Calculations on a 2 QL α-In2Se3 film (AcBbA BcCaB from bottom to top, four-coordinate sides face to face) (+1% equibiaxial strain, bottom-up stacking notation, uppercase anions) with rev-vdW-DF2 (remark: not checked against measurements; a layer's own planes slip at some shifts, so it may keep its form only by symmetry) yield a valence band edge referenced to the upper vacuum level of -6.528 eV and an E_C − E_vac,top of -6.090 eV.
With optB86b-vdW, we obtain for a 5-layer stack of WSe2 in AbA CaC AbA CaC AcA stacking (atomic planes listed from the bottom, A/B/C for anions and a/b/c for cations) (remark: not checked against measurements) a valence band edge referenced to the upper vacuum level of -5.027 eV and an E_C − E_vac,top of -3.951 eV.
Calculations on a 3-layer stack of BN in Ab Ca Ab stacking (atomic planes listed from the bottom, A/B/C for anions and a/b/c for cations) with r²SCAN+rVV10 (remark: not checked against measurements) yield a valence band maximum with respect to the top-side vacuum level, at 0.95 of the Γ→K distance of -6.013 eV, a layer-resolved VBM weight (layer 1, numbered bottom to top) of 12 %, a layer-resolved VBM weight (layer 2, numbered bottom to top) of 77 %, a layer-resolved VBM weight (layer 3, numbered bottom to top) of 12 %, an E_CBM(M) − E_vac (top side) of -0.984 eV and a layer 1 character of the conduction-band minimum (bottom layer = 1) of 28 %.
With LDA, we obtain for a 5-layer stack of MoS2 in AbA CaC AbA BaB AbA stacking (atomic planes listed from the bottom, A/B/C for anions and a/b/c for cations) (remark: not checked against measurements) a valence band edge referenced to the upper vacuum level of -5.453 eV and an E_C − E_vac,top of -4.640 eV.
With rev-vdW-DF2 with spin-orbit coupling, we obtain for multilayer WS2 (N = 4 layers) in AbA/BcB/CaC/AbA registry (atomic planes listed from the bottom, A/B/C for anions and a/b/c for cations) (remark: not checked against measurements) a valence-band maximum (VBM) at Γ vs. vacuum above the slab of -5.453 eV, a layer-resolved VBM weight (layer 1, numbered bottom to top) of 4 %, a layer-resolved VBM weight (layer 2, numbered bottom to top) of 28 %, a layer-resolved VBM weight (layer 3, numbered bottom to top) of 49 %, a layer-resolved VBM weight (layer 4, numbered bottom to top) of 19 % and a conduction band minimum at 0.53 of the way along Γ–K relative to the top vacuum level of -4.479 eV.
With LDA, we obtain for a 5-layer stack of H-MoTe2 in AbA CaC AbA CaC AbA stacking (atomic planes listed from the bottom, A/B/C for anions and a/b/c for cations) (remark: not checked against measurements) a valence band edge referenced to the upper vacuum level of -5.034 eV and an E_C − E_vac,top of -4.256 eV.